First-principles data

crystal & space group & case & theory & remark & result \\
\hline
clean Cu(111) & - & Si atom (bonded to 3 O and C) of intact adsorbed SiPh(OMe)3, coverage 0.67 per nm² & PBEsol ΔSCF on r²SCAN+rVV10 geometries & its lab check passed, but had no case like this & Si 2p3/2 BE (vs. E_F, one-point calibration to experiment) 102.17 eV \\
gaseous YCl2(OtBu) & - & name: (tert-butoxo)dichloroyttrium & binary-encounter-Bethe (BEB) theory on G0W0 levels//ωB97X-D3(BJ) & not checked against measurements & maximum of the total ionization cross section σ_ion(E) for electron collisions 24.5 Å²; electron ionization (EI) cross-section peak energy 72 eV \\
β-Si3N4(0001) terminated with 6.0 NH2 and 6.0 NH groups per nm² & - & reaction N-Zr(NH2)2(NMe2)* + NH3 → N-Zr(NH2)3* + HNMe2 (co-reactant's ligand exchange; following N-H* + Zr(NMe2)4 → N-Zr(NMe2)3* + HNMe2 and then N-Zr(NMe2)3* + NH3 → N-Zr(NH2)(NMe2)2* + HNMe2 and then N-Zr(NH2)(NMe2)2* + NH3 → N-Zr(NH2)2(NMe2)* + HNMe2; the grafted Zr is bonded to one N, one NH and one NH2 of the surface), 1.50 nm² cell & HSE06-D3(BJ)//r²SCAN+rVV10 & - & calculated pre-reaction bandgap of the thin slab with surface states included 4.13 eV; vacuum-referenced highest occupied level of the unreacted slab -5.21 eV; vacuum-aligned lowest empty level of the slab before the surface reaction -1.07 eV; calculated thin-slab E_g at the TS including surface states 4.19 eV; calculated final-state band gap E_g of the thin slab (with surface states, without any gas-phase product) 4.38 eV; vacuum-referenced highest occupied level of the reacted slab once any volatile product has desorbed -5.38 eV \\
reaction Rh(cod)(Cp)* → Rh(Cp)* + cod* on Rh(111) precovered with 7.6 CO per nm² & - & 1.57 nm² cell, cod: 1,5-cyclooctadiene & harmonic transition-state theory on optB88-vdW//rev-vdW-DF2 & the same calculation in rev-vdW-DF2 missed its lab check on clean surfaces' barriers; the barrier may be too high, as the path starts above the reactants' lowest state; any barrier to entering the layer is left out; DFT didn't follow the whole path; may be too fast, as any rise to the separated fragments isn't counted & log10 of the reactive sticking probability at 300 °C, assuming no blocking by the layer -1.9 \\
gaseous CMe2 & - & name: dimethylcarbon & binary-encounter-Bethe (BEB) theory on G0W0 levels//ωB97X-D3(BJ) & this method missed its lab check; a ground state's spin is unsure & maximum of the total ionization cross section σ_ion(E) for electron collisions 8.70 Å² \\
H_i defect in amorphous In-Sn-Zn oxide, cation ratio In:Sn:Zn = 1:1:1 & - & mean over sites, Fermi level at the conduction band minimum, against ½H2 & HSE06 (relaxed in HSE06) & a learned potential made the glass; not checked against measurements; some of its traps are shallow in r2SCAN, and may ionise in a larger cell & defect formation energy, q = -1 0.74 eV \\
amorphous mixed oxide of indium, gallium and zinc in the atomic proportions 1:3:2 & - & Ga atom (bonded to 4 O; 3.78 Å from the defect) at interstitial H (charge -1; as H on metal; nearest metals Zn at 1.6 Å, Ga at 1.9 Å, Ga at 2.7 Å, Zn at 2.7 Å and Zn at 3.6 Å) & LAK on r²SCAN geometries & such values missed their lab check; a learned potential made the glass; usually not the lowest form at this charge & ⁷¹Ga QCC (C_Q) 6.6 MHz \\
clean GaN(10-10) surface after uptake of 18.3 H atoms/nm² & - & 0.99 nm² cell & rev-vdW-DF2//r²SCAN+rVV10 & a rebuilt layer, which a real surface needn't reach & vacuum potential energy step change from the unmodified surface, relative to the deep-slab potential 0.48 eV \\
hexagonal La2O3 & - & Al_La-Ge_La, charge 0, spin 1/2, about C1 symmetry, nucleus: O with 5 La at 2.46 to 2.87 Å, 2.96 Å from the atom with the most spin & r²SCAN on HSE06 geometries & this charge is never the stable one & ¹⁷O quadrupolar coupling constant C_Q 0.79 MHz; site spin magnetisation (Voronoi-cell integration) 0.056 electrons \\
clean AlN(000-1)-(2×2) with Al adatoms & - & neutral Sb atom on N's site, 1.00 nm² cell & r²SCAN+rVV10 & includes a rearrangement of the surface & Bader charge of the Sb atom (in the top atomic layer (a site that bears an adatom)) -1.89 e; Bader charge of the Sb atom (in the top atomic layer (a threefold site)) -1.59 e; Bader charge of Sb in the third atomic layer -2.05 e \\
amorphous In-Ga-Zn oxide (In:Ga:Zn = 1:1:4) & - & Zn atom (bonded to 3 O; to 4 O without the defect; 1.65 Å from the defect) at an O vacancy (charge 0; the missing O was bonded to 1 In and 3 Zn; nearest metals Zn at 1.5 Å, Zn at 1.6 Å, Zn at 1.6 Å, In at 2.4 Å and Zn at 3.6 Å) & LAK on r²SCAN geometries & such values missed their lab check; a learned potential made the glass & ⁶⁷Zn quadrupole coupling C_Q (eQV_zz/h) -22.8 MHz \\
an extra Hf atom in amorphous InGaZnO4 & - & charge +4, mean over cells & HSE06 on r²SCAN geometries & not checked against measurements; a learned potential made the glass; a lower path may be missing & E_m (10 Å, from lowest-energy site) 4.46 eV \\
monoclinic ZrO2 & - & Nb_Zr, net spin 1 μB at charge 0 and 2 μB at charge -1 & DFT-r2SCAN & from an extrapolated curve; such values missed their lab check & E(q = -1, R_eq of q = 0) − E(q = -1, R_eq of q = -1) 0.64 eV; HR factor, q = -1, starting at the q = 0 geometry 11 \\
free-standing (011) slab of nonpolar orthorhombic (Pbcn) Hf0.5Zr0.5O2 with 8 cation layers & - & indexed on a 4.9 × 5.7 × 5.2 Å cell, Hf and Zr in alternate planes, with 2 H2O taken up on each face per 38 Å² cell & one-shot HSE06 on r²SCAN+rVV10 orbitals and geometries & not checked against measurements; it may have no barrier to the lower form; sensitive to the arrangement of H; only metastable & change in ionization potential relative to the bare film (from the bulk VBM, averaged over both surfaces) -0.57 eV \\
MoSi2 & #139 & (001) cleavage through a layer of substitutional Sb on Si sites, C11b structure, 2.44 Sb per nm² or 1 per 4 primitive cells of the plane, neutral cell, cut between atomic planes 1.33 Å apart, with Si outermost on both sides & PBEsol on rescaled r²SCAN geometries & not checked against measurements & rigid ΔW_sep per Sb atom (doped minus pure crystal) -2.00 eV; maximum traction under rigid separation (estimated at the r2SCAN peak-traction opening) 31.6 GPa; relative change in peak traction compared with the pure crystal, estimated at the r2SCAN peak opening -11.8 % \\
amorphous mixed oxide of indium, gallium and zinc in the atomic proportions 1:4:1 & - & O atom (bonded to 3 Ga; 3.41 Å from the defect) at an O vacancy holding one H (charge +1; as H on metal; the missing O was bonded to 2 Ga and 1 Zn; nearest metals Zn at 1.6 Å, Ga at 1.7 Å, Ga at 3.1 Å, Ga at 3.1 Å and Ga at 3.3 Å) & DFT-r2SCAN & such values missed their lab check; a learned potential made the glass & ¹⁷O quadrupolar coupling constant C_Q 5.41 MHz; η_Q 0.03 \\
pristine bixbyite-type In2O3(111) & - & surface In atom (bonded to 5 O, and to N of the adsorbate; 1.0 Å below the adsorbate-free surface's top heavy atom; one of 2 alike) beside intact adsorbed HfCp(NMe2)3, coverage 0.56 per nm² & r²SCAN+rVV10 & at best metastable, as a reacted form is lower & distance from In to its nearest bonded O neighbour 2.15 Å; length of the longest indium–oxygen bond 2.31 Å; substrate–adsorbate bond distance d(In–N) 2.32 Å \\
BeTe & #216 & in tension along [100], other stresses relaxed & DFT-r2SCAN & - & Be-Te bond length (most elongated bond of this type) under a tensile strain of 0% 2.452 Å; Be-Te bond length (most elongated bond of this type) under a tensile strain of 1% 2.456 Å; Be-Te bond length (most elongated bond of this type) under a tensile strain of 2.5% 2.462 Å; Be-Te bond length (most elongated bond of this type) under a tensile strain of 5% 2.474 Å; Be-Te bond length (most elongated bond of this type) under a tensile strain of 7.5% 2.488 Å; Be-Te bond length (most elongated bond of this type) under a tensile strain of 10% 2.503 Å \\
α-cristobalite SiO2(101) bearing 4.9 single silanols per nm² plus 2.5 added HF per nm² & - & one impact of a neutral 50 eV Ar atom, incident along the normal, aimed at a point 0.1 Å from the highest Si atom, on a line that passes 0.65 Å from F 0.4 Å above the top and 0.10 Å from Si 1.1 Å below the top, slab at 0 K & r²SCAN molecular dynamics & the total energy wasn't well conserved; an atom too slow to escape was removed all the same; one trajectory, not a mean & kinetic energy of the retained atoms at the end of the 566 fs run 4.08 eV; net potential energy gained by the end of the 566 fs simulation 9.21 eV; energy lost to the surrounding solid (modeled as damping) by the end of the simulation at 566 fs 34.93 eV \\
amorphous mixed oxide of indium, gallium and zinc in the atomic proportions 1:1:2 & - & O atom (of a hydroxyl; neighbours Zn at 1.98 Å (which has 5 O), Zn at 2.05 Å (4 O), In at 2.33 Å (6 O); H at 1.002 Å; 1.0 Å from the defect) at interstitial H (charge +1; as a hydroxyl; nearest metals Zn at 2.2 Å, Zn at 2.4 Å, Zn at 2.5 Å, Ga at 2.5 Å and In at 2.7 Å), 1 eV broadening, energy scale calibrated to ZnO's measured peak & r²SCAN with a full core hole & such values missed their lab check; a learned potential made the glass & O K-edge absorption threshold (taken at a cross-section of 0.25 Mb) 533.67 eV; O K-edge XAS centroid (528–548 eV) 539.62 eV; position of the 1st of 2 absorption peaks at the O K edge 536.3 eV; photon energy of O K-edge absorption peak 2 of 2 539.5 eV \\
amorphous mixed oxide of indium, gallium and zinc in the atomic proportions 1:3:6 & - & Zn atom (bonded to 4 O; 2.28 Å from the defect) at interstitial H (charge +1; as a hydroxyl; nearest metals Zn at 2.3 Å, Zn at 2.4 Å, Zn at 2.5 Å, Ga at 2.8 Å and Zn at 2.8 Å) & DFT-r2SCAN & not checked against measurements; a learned potential made the glass; without the cell's charged background, about 0.2 eV higher per unit of positive charge; with the core hole its sign may differ & initial-state Zn 1s core-level shift (CLS) from the mean Zn binding energy in the defect-free film 0.08 eV; ΔE_B(Zn 1s, initial state) with respect to the same site in the defect-free cell 0.43 eV \\
amorphous In-Ga-O with In:Ga = 3:1 & - & O atom (of a hydroxyl; neighbours Ga at 1.97 Å (which has 5 O), In at 2.13 Å (4 O), In at 2.60 Å (6 O); H at 0.988 Å; 0.99 Å from the defect) at interstitial H (charge +1; as a hydroxyl; nearest metals Ga at 2.5 Å, In at 2.6 Å, In at 2.9 Å, In at 3.0 Å and In at 3.1 Å), 1 eV broadening, energy scale calibrated to ZnO's measured peak & LAK with a full core hole on r²SCAN geometries & not checked against measurements; a learned potential made the glass & O K-edge absorption intensity at the top of peak 1 of 3 (as a cross section) 0.90 Mb; σ_peak (O K-edge, 2nd of 3 peaks) 1.29 Mb; O K-edge XANES intensity at the top of peak 3 of 3 (as a cross section) 0.79 Mb \\
Si vacancy with added 2 H near the interface of pseudomorphic Si0.75Ge0.25 on Si(001) & - & 3.4 Å into the Si from interface 1 & TASK & one site in one model; shallow levels aren't counted & preferred charge state in the p-type limit (Fermi level at the Si0.75Ge0.25 VBM) 0.00 e; most stable defect charge when the Fermi energy is at the bottom of the Si0.75Ge0.25 conduction band -1 e \\
amorphous In-Ga-O with In:Ga = 1:5 & - & O atom (bonded to 3 Ga; 2.71 Å from the defect) at interstitial H (charge -1; as a hydroxyl; nearest metals Ga at 2.3 Å, Ga at 2.5 Å, Ga at 2.6 Å, Ga at 2.7 Å and Ga at 2.9 Å) & DFT-r2SCAN & such values missed their lab check; a learned potential made the glass; metals trap two of the electrons, and in HSE06 such forms are almost never as stable as charge +1; includes a lasting rearrangement of the glass & ¹⁷O quadrupolar coupling constant C_Q 6.46 MHz; η_Q 0.06 \\
(100)-oriented Si0.5Ge0.5 with a 2×1 surface whose dimer atoms each carry one H & - & etch step Cl2(g) → Cl (on the site's neighbour Ge) + Cl (on the site's own Si), with the surface's Si-Ge parted (the first reaction of Cl2 near the Si-Si back bond of (*Ge)(*GeH)(*Si)SiH), at a site with one Si that starts bonded to H at 1.49, Si at 2.36, Ge at 2.40 and Ge at 2.45 Å, 1.22 nm² cell & r²SCAN+rVV10 & its k-points omit Γ, so the gap may be too wide; one random arrangement of the alloy & vacuum-aligned HOMO level of the starting slab -5.06 eV; LUMO level of the slab before the etch step (E_vac = 0) -3.37 eV \\
CH3OH on Ir(211) with 12.8 preadsorbed F atoms per nm² & - & 1.09 nm² cell & rev-vdW-DF2 & - & q_ads (Bader) 0.28 e; ΔΦ_ads -0.39 eV; highest adsorbate normal-mode frequency (harmonic approximation) 3120 cm^-1 \\
melt-quenched amorphous InGaZnO4 (quench rate 3 K/ps) & - & O atom (neighbours Ga at 1.85 Å (which has 4 O), Ga at 1.88 Å (3 O), In at 2.37 Å (6 O), In at 2.62 Å (6 O); 3.55 Å from the defect) at an O vacancy holding one H (charge 0; as H on metal; the missing O was bonded to 3 Ga; nearest metals Ga at 1.7 Å, Ga at 1.9 Å, Ga at 2.2 Å, Ga at 3.0 Å and Zn at 3.4 Å) & HSE06 on r²SCAN geometries & not checked against measurements; a learned potential made the glass; this form is never the stable one in HSE06 & ¹⁷O isotropic hfcc -46.2 MHz; ¹⁷O hyperfine coupling A_xx (smallest-magnitude principal value) -34.3 MHz; ¹⁷O hyperfine principal value (intermediate in magnitude) -34.8 MHz; principal value of A(¹⁷O) with the largest magnitude -69.5 MHz \\
2H-AlN & - & Hf_Al-Y_Al, charge +1, atom: Hf with 5 N at 2.02 to 2.77 Å, part of the defect & DFT-r2SCAN & - & ground-state partial charge on hafnium from Bader analysis 2.22 e \\
sublimation 1/2 Cr2(C11H19N2)4(s) → CrC22H38N4(g) (C11H19N2 has SMILES CC(C)(C)c1cc(C(C)(C)C)[n-]n1) & - & molecular crystal, space group P2/c, 4 formula units per primitive cell & rev-vdW-DF2 & this method missed its lab check on differences between like compounds; the crystal's bond lengths may be wrong, to judge by measurements; this functional's sublimation energies depend on the pseudopotentials & sublimation energy excluding zero-point and thermal contributions 230.2 kJ/mol; ΔH_sub(298 K) estimated as ΔE_static − 2RT 225.2 kJ/mol \\
rock salt AlN with Be on 12.5% of the cation sites and Ti on 12.5% of the cation sites & - & stress-free, one quasi-random Al36Be6Ti6N48 cell & DFT-PBEsol & the same calculation in r2SCAN+rVV10 missed its lab check & energy relative to the wurtzite-type (B4) structure 144.4 meV per formula unit \\
InAlP2 (P-4m2) with Sn on 3.12% of the In sites (3.4×10²⁰ cm⁻³) & - & ordered alloy, periodic array of neutral dopants, at the undoped r2SCAN lattice, no spin-orbit coupling & TASK on r²SCAN geometries & not checked against measurements; its carriers are neither clearly free nor bound & energy of the conduction-band valley at fractional position 0.21 along the Γ→Z line relative to the conduction-band minimum, undoped host 0.109 eV; energy of the R conduction valley above the CBM, undoped host 0.103 eV; Δ energy of the R conduction valley above the CBM, doped vs. undoped 0.078 eV \\
O-site N near the a-HfO2/a-In2O3 interface & - & 2.3 Å into the amorphous In2O3 from interface 1 & HISS & one site in one model; includes a wider rearrangement of the stack; an unsure charge correction; its depth differs with its charge; the same calculation in HSE06 missed its lab check & Fermi level above the amorphous In2O3 VBM at which charge states +7 and +5 have equal formation energy 1.73 eV \\